First-principles data

Cs2Rb3Br3F2 in I4/mmm | HSE06 hybrid DFT | calculated energy gap 5.23 eV